DFT results

monoclinic HfO2 [P21/c], Nb on Hf's site next to interstitial N, charge 0, on the O site with 3 Hf at 2.04 to 2.14 Å, atom: O with 1 N at 1.47 Å, 1 Nb at 2.01 Å and 2 Hf at 2.18 to 2.68 Å, part of the defect
functional: DFT-r2SCAN
ground-state q<sub>Bader</sub>(O): -0.80 e

hexagonal La<sub>2</sub>O<sub>3</sub> [P-3m1], Ge<sub>La</sub>-V<sub>O</sub>, charge +1, on the O site with 4 La at 2.37 to 2.45 Å, atom: O with 5 La at 2.41 to 2.77 Å, 3.5 Å from the defect
functional: DFT-r2SCAN
ground-state q<sub>Bader</sub>(O): -1.41 e
Δq<sub>Bader</sub>(O) relative to the pristine bulk: 0.03 e